DFT results

## Sc2TiO5 (space group Cmcm)
r2SCAN results
volume per atom: 12.6 A^3/atom